Computed values

r2SCAN+rVV10 run on LaCo2AsN in #63 finished: electronic density of states near the Fermi level (within about 0.2 eV) = 0.580 states/eV per atom, spin polarization ratio near the Fermi energy = -21.36 %, largest local spin magnetic moment μ_spin = 1.384 μB
r2SCAN+D3(BJ)-ATM+SOC run on Ag9Cu (110) in #83, 13.5 Å thick finished: electronic density of states near the Fermi level (within about 0.2 eV) = 0.275 states/eV per atom
r2SCAN run on Ca2Au3Al4Si2 (110) in #65, 4.1 Å thick (remark: doubtful) finished: electronic density of states near the Fermi level (within about 0.2 eV) = 0.410 states/eV per atom
r2SCAN+SOC run on AgInSn in R3m, (11-20) surface, 5.0 Å film (remark: doubtful) finished: electronic density of states near the Fermi level (within about 0.2 eV) = 0.473 states/eV per atom